Computed values

[BEEF-vdW] SrAgCuSi2 in F222: density of states within about 0.4 eV of the Fermi energy = 0.334 states/eV per atom
[LDA] CSi11 in P3m1, #156: density of states within about 0.4 eV of the Fermi energy = 0.074 states/eV per atom